With r2SCAN+rVV10, we obtain for EuKSi in Cmcm, no. 63 a bulk modulus of 14 GPa.